First-principles data

Calculations on ReNb$_{2}$ZrS$_{8}$ in P3m1, #156 with rev-vdW-DF2 yield a ΔE$_{f}$ of -1.1 eV atom⁻¹.
Calculations on Ir$_{2}$GaHf in Fm$\bar{3}$m, #225 (in the unit cell of HfMnIr$_{2}$) with PBEsol+SOC yield an electronic DOS in a window of about ±0.2 eV centered on the Fermi energy of 0.911 states/eV per atom.
Calculations on AlBi2TiO6 in R3 with HSE06 yield an average volume per atom of 12 Å³/atom.
Calculations on Sn$_{3}$CoNi$_{3}$ in Cm, #8 with optPBE-vdW yield an electronic DOS in a window of about ±0.2 eV centered on the Fermi energy of 0.806 states/eV per atom, a spin polarisation near the Fermi level of -31.82 % and a largest local magnetic moment (spin contribution) of 1.148 μB.